We ran a mean-field microkinetic model on r2SCAN+rVV10//rev-vdW-DF2 (worse than guessing on published processes) on thermal ALD of Cu on Cu(111) from Cu(P(CH3)3)Cp, then (CH3)2NNH2 (doses: 10 Pa for 2 s then 100 Pa for 10 s, with 5 s purges) (remark: this model missed its lab check; the precursor already loosens a ligand as it lands; the model has no sink for the precursor's carbon, so any that stays limits growth; no growth of Cu, with solid Cu3N (which is unstable to its elements at 300 °C, and so stands for an impure film) favoured; that may be false, as this functional puts deposition too far uphill) and found that its net Cu growth per cycle (300 °C) is 0.012 atoms/nm².